Calculated properties

Within hybrid DFT (HSE06), migration of the copper interstitial in ordered Hf0.5Zr0.5O2 (Pc, #7) (an ordered alloy, path: the lowest for long-range travel along one line, charge +2) (remark: a rival form or path lies close; the supercell may bias an open shell's anisotropy; not checked against measurements) is found to have a ΔP_min, lowest principal value of the transition-state elastic dipole tensor less the orientational average of the ground-state one (P > 0 for expansion) of -5.4 eV, a ΔP2 (ΔP1 ≤ ΔP2 ≤ ΔP3), principal values of the saddle-point elastic dipole minus the orientation-averaged ground-state dipole, positive = expansive of -0.1 eV and a largest eigenvalue of ΔPij = Pij(saddle) − ⟨Pij(ground state)⟩ averaged over orientations (positive for lattice expansion) of 13.6 eV. the gas-phase reaction Ni(PF3)3 → Ni(PF3)2 + PF3 was studied in a collision-limit estimate on r²SCAN-D4//PBE0-D3(BJ) (remark: not checked against measurements), where its log10(k∞,max/s⁻¹) at 200 °C equals -1.0, its log10(k∞,max/s⁻¹) at 300 °C equals 2.3 and its log10(k∞,max/s⁻¹) at 400 °C equals 4.6. Within DFT (PBEsol), F_O in the W(110)/a-HfO2/W(110) stack (distance to the outermost electrode plane 2.1 Å, interface 1, neighbours: 1 Hf, 3 W, sheet density 8.8×10¹³ cm⁻²) (remark: one site in one model; the defect moves or rebonds away from this site) is found to have a number of electrons transferred from the defect to the electrode (Bader) of 0.48 and a QTAIM atomic charge of F of -0.79 e. Si-terminated NiSi2(111) with one Ni atom replaced by Si at a depth of 0.7 Å was studied in r²SCAN+rVV10 on rescaled rev-vdW-DF2 geometries (remark: the same calculation in rev-vdW-DF2 missed its lab check on pure metals), where its formation energy of substitutional Si on the Ni site, referenced to solid Si and ferromagnetic solid Ni equals 2.46 eV and its impurity segregation energy, E(this site) − E(same site type 3.8 Å deep) equals -1.02 eV. interstitial H in amorphous In-Ga-Zn oxide (In:Ga:Zn = 5:1:3) (168-atom sample no. 1, Fermi level at the conduction band minimum, against ½H2) was studied in DD-PBE0 (remark: a learned potential made the glass; not checked against measurements), where its formation energy of the most favorable site in the +1 charge state equals -1.03 eV, its formation energy E_f at the most favorable site for charge -1, with the -1 state restricted to the hydride equals 0.24 eV and its formation energy E_f at the most favorable site for OH with two neighboring trapped electrons at charge -1 equals 0.23 eV. A W atom (bonded to 1 O at 2.31 Å and 8 W at 2.65 to 3.18 Å; in the electrode's outer plane) in a stack of W(110)/amorphous SiO2/W(110) with an excess of 1.8 O atoms nm⁻² was studied in LAK ΔSCF on r²SCAN geometries (remark: atoms' shifts narrowly missed their lab check; one small model of the interface; the stack has a lower, rebuilt form), where its W 4f7/2 binding energy relative to the Fermi level, calibrated to one measured line equals 31.08 eV and its W 4f core-level shift relative to the mean binding energy inside the electrode equals -0.09 eV. an excess oxygen atom in a-W36Si14N50 (mean across simulation boxes, uncorrected for zero-point motion) was studied in RPBE on rescaled r²SCAN geometries (remark: not checked against measurements; for H in metallic glasses such barriers are mostly above the measured ones; a learned potential made the glass), where its overall activation barrier per atom for permeation from triplet O2 in the gas phase equals -0.07 eV and its activation energy for diffusion equals 3.37 eV. Within transition-state theory on HSE06-D3(BJ)//r²SCAN+rVV10, the reaction O-H* + HfCp(NMe2)3 → O-Hf(C5H5)(NMe2)2* + HNMe2 (HfCp(NMe2)3 = (cyclopentadienyl)tris(dimethylamido)hafnium) at a full inhibitor layer of methanesulfonic acid (bound by MeSO3H + OH* → CH3SO3* + H2O; 4.2 per nm²), less one molecule per cell, on amorphous HfO2 film surface with an areal OH density of 6.7/nm² (supercell area 1.19 nm², p_gas = 10 Pa) (remark: not checked against measurements; a spectator ligand has slipped on or left its metal; an unconfirmed saddle; one patch of a glass that a learned potential made; the reference layer relaxed to a lower form; with estimated vibrations) is found to have a log10(r_net / s⁻¹) per site at 150 °C, competing reactions neglected of -16.6, a log10(r_net / s⁻¹) per site at 250 °C, competing reactions neglected of -14.8 and a log10(r_net / s⁻¹) per site at 350 °C, competing reactions neglected of -13.6. Within ωB97X-D3(BJ), the gas-phase abstraction Ru(CH2CHCHCH2)(PhEt) + OH → Ru(cyclo[C(CHCH3)CHCHCHCHCH])(CH2CHCHCH2) + H2O (PhEt: ethylbenzene) is found to have a Hirshfeld partial charge on the Ru atom of the first product of 0.33 e, a new O–H bond length in the second product of 0.96 Å, a Mayer bond index for the O-H bond formed in the second product of 1.00 and a q(O) (Hirshfeld, second product) of -0.33 e. Al2Au2Sr (P4/nmm, #129) (DFT-r2SCAN optimised crystal structure) was studied in LAK, where its (ρ₀λ)_a, constant mean free path equals 10.9 ×10⁻¹⁶ Ω m², its c-axis ρ₀λ figure of merit in the constant-mean-free-path approximation equals 32.4 ×10⁻¹⁶ Ω m² and its resistivity times electron mean free path (same λ for all states, from the directional mean of the conductivity) equals 14.0 ×10⁻¹⁶ Ω m². Within r²SCAN+rVV10, dual cation-doped m-ZrO2 (P21/c) with La on 3.12% and Y on 3.12% of cation sites and charge-compensating vacancies on 1.56% of O sites (no applied stress, one SQS realization with cell contents Zr30LaYO63) is found to have an average QTAIM atomic charge of La of 2.13 e, an average QTAIM atomic charge of Zr of 2.68 e, an average QTAIM atomic charge of Y of 2.24 e and an average QTAIM atomic charge of O of -1.34 e. The reaction MoCl5 → MoCl5* (between the inhibitors) at a full inhibitor layer of hexanethiol (bound by HexSH → C6H13S* + ½ H2; 6.1 per nm²), less one molecule per cell, on clean tungsten (110) surface (surface cell area 1.48 nm²) was studied in optB88-vdW//r²SCAN+rVV10 (remark: not checked against measurements; the adsorbed precursor is ionized, so this holds only at about one per cell; the inhibitors move aside, over an unknown barrier; the reference layer relaxed to a lower form; the top may be a constrained point on the way into the layer), where its activation barrier from the adsorbed state equals 1.36 eV. Within harmonic transition-state theory on RPBE//rev-vdW-DF2, the reaction NH* + O* → OH* + N* on Si-terminated CoSi2(111) is found to have a log10 of the forward reaction rate per site in s⁻¹ at unit coverages and 200 °C of 8.0, a log10 of the forward reaction rate per site in s⁻¹ at unit coverages and 300 °C of 8.9 and a log10 of the forward reaction rate per site in s⁻¹ at unit coverages and 400 °C of 9.5. Within hybrid DFT (HSE06), aluminum substituting for indium (Al_In) in bixbyite In2O3 (charge +1, spin 1/2, on the In site with 6 O at a mean 2.19 Å, about C2 symmetry, nucleus: In with 6 O at 2.13 to 2.25 Å, 4.21 Å from the atom with the most spin, mean of 2 alike) is found to have a ¹¹⁵In nuclear quadrupole coupling constant of -103 MHz, a nuclear quadrupole coupling asymmetry η of 0.39 and a N↑ − N↓ in the atom's Voronoi cell of 0.000 electrons. Within r²SCAN+rVV10//rev-vdW-DF2, the (10-10) facet of Si3Ti5 (P63/mcm, #193) (outer planes as cut: Ti2/Ti2/Si2/Si2 at depths of 0.0/0.5/0.9/2.3 Å) (remark: not checked against measurements) is found to have a WF of 3.74 eV. Experimentally, Si3Ti5 (P63/mcm) has a work function of 3.71 eV. Cr on Si's site in 4H-SiC (P63mc) (4H polytype, charge +1, spin 1/2, on the hexagonal site of Si, about C1 symmetry, nucleus: Si with 4 C at 1.87 to 1.91 Å, 3.1 Å from the atom with the most spin, the lower in isotropic coupling's size of 2 such) was studied in PBEsol on HSE06 geometries (remark: the isotropic part lacks core polarization), where its isotropic part of the ²⁹Si hyperfine tensor equals -8.45 MHz and its ²⁹Si anisotropic HFCC A_aniso (A∥ = A_iso + 2A_aniso) equals -0.98 MHz. the gas-phase reaction Ru(PhEt)(cod) → Ru(cod) + PhEt (PhEt: ethylbenzene, cod: 1,5-cyclooctadiene) was studied in ωB97M-V//PBE0-D3(BJ) (remark: not checked against measurements; unsure, as CCSD(T) disagrees), where its BDE at 298 K equals 258.4 kJ mol⁻¹, its Gibbs free energy of reaction at 298 K and 1 bar equals 197 kJ mol⁻¹, its Gibbs free energy of reaction at 500 K and 1 bar equals 155 kJ mol⁻¹ and its Gibbs free energy of reaction at 700 K and 1 bar equals 114 kJ mol⁻¹. gaseous GaMe2(NEt2)⁻ (doublet, anion of: (diethylamido)dimethylgallium) was studied in ωB97X-D3(BJ) (remark: the ion is at best metastable), where its ZPE equals 5.670 eV. The etch step (*Ge)(*Si)(*SiH)SiF + HF(g) + H2O(g) → (*Si)(*SiH)SiF2 + *GeH + H2O(g) (HF breaking the Si-Ge back bond, with H2O as the proton's relay; Ge in place of one of the site's Si neighbours) on dimer-reconstructed Si(100)-(2×1) surface with each dimer atom capped by one H (1.18 nm² supercell) was studied in HSE06-D3(BJ)//r²SCAN+rVV10 (remark: r2SCAN+rVV10 missed its lab check on barriers; a higher saddle may lie on the way; the saddle covers only a later part of the step; the saddle covers only part of the step), where its transition-state energy relative to the adsorbed products equals 1.25 eV. Within harmonic transition-state theory on RPBE//rev-vdW-DF2, MoO(OH)F2* dissociation into MoOF2* and OH* on Mo(110) (remark: the saddle has no imaginary mode on a rigid slab) is found to have a decadic logarithm of the forward rate coefficient in s⁻¹ at 200 °C of 8.1, a decadic logarithm of the forward rate coefficient in s⁻¹ at 300 °C of 9.0, a decadic logarithm of the forward rate coefficient in s⁻¹ at 400 °C of 9.7 and a log10 kb (s⁻¹ per site, unit coverages) at 300 °C of 6.1. Within ωB97M-V/SMD//B3LYP-D4 with no outer waters, the aqueous-phase conversion of [TaOF3(OH)(H2O)]⁻ to [TaF4(OH)2]⁻ by HF with release of H2O (remark: not checked against measurements, and ωB97M-V/SMD's mean absolute error on binding constants is 8.1 log units) is found to have a base-10 logarithm of the equilibrium constant at 25 °C of 10.4 and a standard free energy of reaction (ΔG°_r, 25 °C) of -59.3 kJ mol⁻¹. Within CCSD(T)//ωB97X-D3(BJ), the gas-phase dissociative ionization e⁻ + SiH2(NMe3) → SiH2 + NMe3⁺ + 2 e⁻ (remark: not checked against measurements) is found to have a thermochemical threshold Eth(0 K) of 9.24 eV. An In atom (neighbours O at 2.07, 2.15, 2.16, 2.20 and 2.23 Å; nearest metal Zn at 3.23 Å; 4.2 Å from the defect) at interstitial H (charge 0; as H on metal; nearest metals Zn at 1.7 Å, In at 1.9 Å, In at 2.8 Å, Zn at 2.9 Å and Zn at 3.0 Å) in amorphous oxide with a metal composition of In:Ga:Zn = 3:1:2 was studied in LAK on r²SCAN geometries (remark: a learned potential made the glass; the structure isn't a minimum in HSE06; this form is never the stable one in HSE06), where its site-projected s spin magnetisation (PAW sphere) equals -0.004 electrons, its α minus β p-electron population in the atom's PAW sphere equals -0.004 electrons and its d-orbital spin population in the atom's PAW sphere equals 0.002 electrons. Intact adsorbed SiH(NMe2)3 on Al2O3 (amorphous, 7.2 surface F per nm²) (coverage 0.90 × 10¹⁴ cm⁻²) was studied in r²SCAN on r²SCAN+rVV10 geometries (remark: one small patch, and a learned potential made the glass; the surface is metastable, as it has a lower form), where its vacuum level (VL) shift due to the adsorbate, referenced to the adsorbate-free surface equals -1.56 eV.